Simulation summary

When a (10-10)-oriented Pt2Si surface [P-62m] (16.9 Å film) is calculated with DFT (PBEsol), the γ_surf is 1.8 J m⁻².
When a (100)-oriented LaPd2Sb2 surface [P4/nmm] (9.3 Å film) is calculated with PET-OMAD-S (machine-learned potential), the γ_surf is 0.7 J m⁻².
When the (001) surface of β-TaNO [P21/c] (7.7 Å film) is calculated with SevenNet-0 (machine-learned potential), the γ_surf is 1.4 J m⁻².
When the (11-20) surface of CuPt-ordered InGaP2 [R3m] (8.1 Å film) is calculated with DFT (PBE), the γ_surf is 0.6 J m⁻².
We ran DFT (PBEsol) on a (10-10)-oriented ZrTi surface [P-3m1] (5.3 Å film) and found that its γ_surf is 1.8 J m⁻².
When a (0001)-oriented β-Sn3N4 surface [P6_3/m] (3.5 Å film) is calculated with DFT (PBE), the γ_surf is 0.8 J m⁻².
We ran DFT (PBE) on the (001) surface of Ti4NbN5 [Immm] (22.8 Å film) and found that its γ_surf is 2.5 J m⁻².
We ran DFT-LDA on the (100) surface of Hf4CN2 [I4/mmm] (8.9 Å film) and found that its γ_surf is 2.0 J m⁻².
We ran PBE+D3 on a (001)-oriented Hg2P3Cl surface [C2/c] (15.0 Å film) (remark: doubtful: it includes the strain energy of another functional's geometry) and found that its γ_surf is 0.9 J m⁻².
We ran PET-OMat-S (machine-learned potential) on a (110)-oriented NaH surface [Fm-3m] (5.1 Å film) and found that its γ_surf is 0.5 J m⁻².
We ran MACE-MPA-0 (machine-learned potential) on a (110)-oriented CsCl-type LaHg surface [Pm-3m] (8.3 Å film) and found that its γ_surf is 0.6 J m⁻².
We ran DFT (PBE) on a (100)-oriented CoFe surface [Cmmm] (5.6 Å film) and found that its γ_surf is 2.5 J m⁻².
We ran SevenNet-0 (machine-learned potential) on the (110) surface of Ba2ZnMoO6 [Fm-3m] (5.8 Å film) and found that its γ_surf is 0.6 J m⁻².
We ran r2SCAN meta-GGA on a (11-20)-oriented CdPbSTe surface [R3m] (4.2 Å film) and found that its γ_surf is 0.1 J m⁻².
We ran MACE-MPA-0 (machine-learned potential) on a (010)-oriented TaNb3O8 surface [Cmmm] (10.5 Å film) and found that its γ_surf is 1.0 J m⁻².
We ran SevenNet-0 (machine-learned potential) on the (010) surface of RhPtO4 [Cmmm] (9.6 Å film) and found that its γ_surf is 0.8 J m⁻².
When a (010)-oriented Ru2Pt surface [Immm] (5.7 Å film) is calculated with DFT (PBE), the γ_surf is 2.8 J m⁻².
When the (11-20) surface of PtAs [P63/mmc] (7.8 Å film) is calculated with r²SCAN+rVV10 (remark: doubtful: it includes the strain energy of another functional's geometry), the γ_surf is 0.7 J m⁻².
We ran DFT (PBE) on a (001)-oriented WRuO4 surface [P-42_1m] (17.0 Å film) (remark: doubtful: it includes the strain energy of another functional's geometry) and found that its γ_surf is 1.7 J m⁻².
When the (110) surface of AlN [F-43m] (12.4 Å film) is calculated with r2SCAN meta-GGA, the γ_surf is 2.5 J m⁻².
When a (010)-oriented Cd3Zn2Se4Te surface [Cm] (8.6 Å film) is calculated with DFT (PBE), the γ_surf is 0.2 J m⁻².
We ran DFT-LDA on the (100) surface of TiNbO4 [Cmmm] (6.6 Å film) (remark: doubtful: it includes the strain energy of another functional's geometry) and found that its γ_surf is 0.9 J m⁻².
When a (110)-oriented chalcopyrite ZnGeP2 surface [I-42d] (3.9 Å film) is calculated with r²SCAN+D3(BJ) (remark: doubtful: it includes the strain energy of another functional's geometry), the γ_surf is 0.8 J m⁻².
When a (100)-oriented MnP-type PtSi surface (11.2 Å film) is calculated with DFT (PBEsol), the γ_surf is 1.7 J m⁻².